Formula	Symmetry	System	Functional	Result
IrCo2AgAl4	R-3m	-	DFT-PBEsol	bulk modulus 177 GPa
W2Al	P-3m1	(11-20) surface, 13.3 Å film	r2SCAN+SOC	density of electronic states g(E) within roughly 0.2 eV on either side of the Fermi level 0.586 states/eV per atom
Cu2ZnSnS4	I-42m	Hf substituting for Sn, 20% Hf	DFT-HSE06	lattice parameter a 5.446 Å; lattice constant c 10.90 Å; average nearest-neighbor distance at the 4-coordinate dopant site 2.409 Å; change in average atomic volume 0.096 %
triclinic Pt₂Ta₂HfS₁₀	P1̄, no. 2	arsenic on the sulfur site (As_S) (next to 1 Hf and 2 Ta), sublattice concentration 1/20	rVV10	density of electronic states g(E) within roughly 0.4 eV on either side of the Fermi level 0.317 states/eV per atom